Simulation summary

Task: estimate the r2SCAN meta-GGA result for a (211) slab of BaCuLiSiTe4 in I-4, No. 82.
Answer: surface energy per unit area 0.32 J m⁻²